DFT results

When Bi4O3(BO3)2 (P21/c) is measured, the band gap is 3.02 eV.
Task: estimate the HSE06 result for Bi4O3(BO3)2 (P21/c, no. 14).
Answer: theoretical band-gap energy 4.00 eV